{"compound": "SrCu2Al3", "space_group": "P6/mmm, No. 191", "method": "r²SCAN+rVV10", "electronic DOS in a window of about ±0.2 eV centered on the Fermi energy [states/eV per atom]": 0.291}